Computed values

Hg4S3Te (space group Pmn21) | DFT (PBEsol) | volume per atom 27.4 Å³ per atom
MgHfN2 (space group I41/amd) | PET-OMAD-S (machine-learned potential) | lowest optical-branch frequency at the BZ center (negative for an imaginary mode) 131.8 cm⁻¹